When Ge on Al's site next to Zr on Al's site in alpha-Al2O3 in R-3c (in its lowest form at each charge) is calculated with DD-r²SCAN (remark: not checked against measurements), the transition level ε(0/−1) measured from the VBM is 8.02 eV, the linear pressure coefficient of ε(0/-1) − E_VBM is 23 meV/GPa and the pressure coefficient of the energy separation from the (0/-1) level up to the CBM is 27 meV/GPa.

When the aqueous cleavage of the Si-N bond of SiCl(OH)2-NHSiH3 (a cluster model of nitride with leftover Cl) by F⁻ (with 3 extra explicit water molecules and 1 M etchant, via an associative route) is calculated with ωB97M-V/SMD//B3LYP-D4 (remark: this method missed its lab check; ωB97M-V's Si-N barriers are far below those from measured etch rates), the gas-phase electronic component of the free-energy barrier at 25 °C is 102.1 kJ/mol, the solvation contribution to the Gibbs free energy of activation (implicit solvent, 25 °C) is -18.9 kJ/mol, the ΔZPE‡ at 25 °C is -8.7 kJ/mol, the thermal enthalpy term ΔH‡_therm of the Gibbs energy of activation at 25 °C is -4.4 kJ/mol and the −TΔS contribution to ΔG‡ at 25 °C is 8.6 kJ/mol.

We ran ωB97M-V/C-PCM//B3LYP-D4 on borosilicate glass B-O scission by HF (aqueous, cluster model B(OH)2-OSi(OH)3) (no added explicit waters, c(etchant) = 1 mol dm⁻³, via an associative pathway) (remark: this method missed its lab check; the change with temperature is unreliable) and found that its per-bond log10 TST rate (rate in s⁻¹) for 1 M etchant at T = 80 °C is -3.7.

When a Zn atom (neighbours O at 2.01, 2.01 and 2.02 Å; H at 1.75 Å; nearest metal Ga at 2.86 Å; 1.75 Å from the defect) at an O vacancy holding two H (charge 0; as two H on metals; the missing O was bonded to 1 Ga and 3 Zn; nearest metals Ga at 1.6 Å, Zn at 2.1 Å, Zn at 2.2 Å, Zn at 2.7 Å and Zn at 3.4 Å) in amorphous indium gallium zinc oxide with an atomic ratio of In:Ga:Zn = 1:3:6 is calculated with r²SCAN (remark: such values missed their lab check; a learned potential made the glass), the ⁶⁷Zn NMR quadrupolar coupling parameter C_Q is 44.8 MHz and the EFG asymmetry parameter η is 0.13.

We ran r²SCAN on C_O accompanied by added H near the interface of an a-SiO2 layer on a-InGaZnO4 (model #2) (1.9 Å into the a-InGaZnO4 from interface 1) (remark: one site in one model; includes a wider rearrangement of the stack; an unsure charge correction; the passivant doesn't stay bonded at the defect; its depth differs with its charge; not checked against measurements) and found that its E_reaction (passivation, H2 reservoir) at EF = E_midgap of amorphous InGaZnO4, negative for exothermic is -1.48 eV.

We ran RPBE on TaAl3 in I4/mmm (D022 structure, in compression along [100], other stresses relaxed) and found that its compressive load per unit instantaneous area at 11% axial shortening is 18.2 GPa, its compressive load per unit instantaneous area at 12% axial shortening is 17.8 GPa and its compressive load per unit instantaneous area at 14% axial shortening is 11.4 GPa.

When a Ga atom (bonded to 5 O and 1 H; to 5 O without the defect; 1.83 Å from the defect) at interstitial H (charge -1; as H on metal; nearest metals Zn at 1.6 Å, Ga at 1.8 Å, Ga at 2.4 Å, Ga at 2.8 Å and Ga at 2.9 Å) in amorphous In-Ga-Zn oxide (In:Ga:Zn = 1:4:1) is calculated with HSE06 on r²SCAN geometries (remark: such values missed their lab check; a learned potential made the glass; usually not the lowest form at this charge; includes a lasting rearrangement of the glass), the gallium-71 quadrupolar coupling C_Q is -11.4 MHz.

We ran r²SCAN+rVV10 on a surface Ti atom (bonded to 5 O, and to O of the adsorbate; 2.7 Å below the adsorbate-free surface's top heavy atom; one of 2 alike) beside intact adsorbed RuO4 on chlorinated rutile TiO2(110), with 2.6 terminal Cl and 2.6 bridging Cl per nm² (areal coverage of 0.87 per square nanometer) and found that its minimum bond distance r_min(Ti–O) is 1.79 Å, its longest Ti-O bond distance is 1.97 Å and its Ti(surface)-O(adsorbate) bond distance is 2.34 Å.